Calculated properties

PET-OMat-S (machine-learned potential) gives Ru3 V1 [Pm3̄m] a VRH shear modulus G of 121.4 GPa, an E_Hill of 315.0 GPa, an elastic tensor component C11 of 356.6 GPa, an elastic tensor component C12 of 210.6 GPa, an elastic tensor component C44 of 170.6 GPa and a Poisson's ratio (Hill) of 0.297.
TM gives K3Ca2F7 [I4/mmm] a calculated smallest direct gap of 5.911 eV.
DFT-r2SCAN gives Ca1 F1 H1 [P4₂22] a median optical excitation energy of 9.287 eV and a ΔE relative to the F4̄3m configuration of -8.476 meV/atom.
DFT-HSE06 predicts that Li2InGaSe2Te2 [C2] has a calculated band gap of 2.6 eV.
HSE06+BSE gives C₄H₅BrN₂O [P1̄] (pressure: 3 GPa) an electron–hole binding energy of the lowest direct excitonic state of 0.912 eV and a n(589 nm) with excitonic effects of 1.966.
DFT-HSE06 gives Au4 Hf1 Sc1 Si2 [Amm2] a calculated band gap of 0.0 eV.
DFT (LDA) predicts that D022 NbAl3 [I4/mmm] (+0.75% shear strain between [100] and [001]) has a density of states within about 0.2 eV of the Fermi energy of 0.160 states/eV per atom, a mean carrier speed at the Fermi energy of 2.949 10⁵ m/s, a total energy per atom referenced to zero strain of 0.302 meV/atom and a shear stress τ of 0.845 GPa.
DFT-HSE06 gives Co2 Pt1 Si4 W2 [P3m1] a calculated band gap of 0.0 eV.
vdW-DF3-opt2 predicts that BaSb4O6 [P4/mmm] has a cell volume per atom of 16 Å^3/atom.
HSE12 predicts that Ca1 O2 Ta1 [C2/m] has a density of states within about 0.2 eV of the Fermi energy of 0.168 states/eV per atom and a mean carrier speed at the Fermi energy of 9.396 10⁵ m/s.
DFT-PBEsol predicts that Fe4Co3 [I4/mmm] (at 12 GPa) has a cell volume per atom of 10 Å^3/atom.
DFT-r2SCAN gives a free-standing 2D crystal of Ge12 Mg1 a density of states within about 0.2 eV of the Fermi energy of 0.394 states/eV per atom.